Simulation summary

The reaction Ru(tmm)(CO)3 → Ru(tmm)(CO)2* + CO (Ru(tmm)(CO)3 = tricarbonyl(trimethylenemethane)ruthenium) on OH-terminated amorphous HfO₂ (6.7 OH nm⁻²) (1.19 nm² surface unit cell, gas-phase pressure of 10 Pa) was studied in transition-state theory on rev-vdW-DF2//r²SCAN+rVV10 (remark: this method missed its lab check on sticking probabilities; one patch of a glass that a learned potential made; with estimated vibrations), where its log10 of the net rate per site in s⁻¹, ignoring competing reactions (150 °C) equals -11.8, its log10 of the net rate per site in s⁻¹, ignoring competing reactions (250 °C) equals -9.7, its log10 of the net rate per site in s⁻¹, ignoring competing reactions (350 °C) equals -8.2 and its log10 of the net rate per site in s⁻¹, ignoring competing reactions (450 °C) equals -7.1.
the reactant complex of the gas-phase ligand exchange Cu(iPr-amd) + SiH3N(CH3)2 → Cu(N(CH3)2) + SiH3N(C(CH3)(NCH(CH3)2))(CH(CH3)2) (singlet; iPr-amd: N,N'-diisopropylacetamidinate) was studied in ωB97X-D3(BJ), where its Cu-N distance (bond that the reaction breaks) equals 1.89 Å, its Cu-N Mayer bond order (bond that the reaction breaks) equals 0.83, its Si-N distance (bond that the reaction breaks) equals 1.77 Å, its Si-N Mayer bond order (bond that the reaction breaks) equals 0.90, its Cu-N distance (bond that the reaction forms) equals 1.96 Å and its Cu-N Mayer bond order (bond that the reaction forms) equals 0.47.
Within r²SCAN+rVV10, an O atom (bonded to O, In and Zn of the surface) of adsorbed atomic O on bare amorphous InGaZnO4 (coverage 0.86 per nm²) (remark: one small patch, and a learned potential made the glass; a bond of the surface opens) is found to have a bond length O-O (to the surface) of 1.49 Å, a bond length O-In (to the surface) of 2.05 Å, a bond length O-Zn (to the surface) of 2.13 Å and a height above the adsorbate-free surface's top heavy atom of -2.5 Å.
Within r²SCAN on r²SCAN+rVV10 geometries, a free-standing ZrO₂ slab (parent phase: polar orthorhombic Pca21, orientation: (111), cation layers: 6) (c as the polar axis, negative surface decorated with H⁺ and positive surface with OH⁻, 2 of each per 1×2 cell of area 92 Å²) (remark: not checked against measurements; sensitive to the arrangement of H) is found to have a vacuum level at the polarization's positive face minus that at its negative face of 0.26 eV.
Within RPBE//r²SCAN+rVV10, an inhibitor layer of acetylacetone (enol) (bound by Hacac → C5H7O2* + ½ H2) on bare (0001) face of ruthenium (1.57 nm² surface unit cell) (remark: r2SCAN+rVV10 missed its lab check on layers' densities and losses) is found to have a reaction energy per added molecule (from 0 to 0.6 per nm²) of 0.12 eV, a reaction energy per added molecule (from 0.6 to 1.3 per nm²) of 0.21 eV, a reaction energy per added molecule (from 1.3 to 1.9 per nm²) of 0.49 eV, a reaction energy per added molecule (from 1.9 to 2.5 per nm²) of 1.06 eV and a reaction energy per added molecule (from 2.5 to 3.2 per nm²) of 1.82 eV.
Within ωB97M-V//ωB97X-D3(BJ), the dissociation of InClI into InCl and I in the gas phase (remark: not checked against measurements) is found to have a bond dissociation energy at 0 K of 0.77 eV.
C on O's site next to Zn on Ga's site in β-Ga2O3 in C2/m (charge +3, at a 4-fold site of Ga and a 3-fold site of O, C1 symmetry, local vibrational mode: the highest of 3, mainly a stretch of O-C) was studied in r²SCAN (remark: its lab check passed, but had no case like this), where its harmonic wavenumber equals 1497 cm-1, its harmonic wavenumber (¹³C in place of ¹²C at the defect's C) equals 1454 cm-1 and its harmonic wavenumber (¹⁸O in place of ¹⁶O at an O 1.27 Å from the defect's C) equals 1481 cm-1.
Mo(CH₂CHCH₂)₃(CH₂CHCH)/Mo(110) was studied in RPBE//rev-vdW-DF2 (remark: the same calculation in rev-vdW-DF2 missed its lab check), where its formation energy (against Mo(s), CH4(g) and H2(g)) equals 12.66 eV.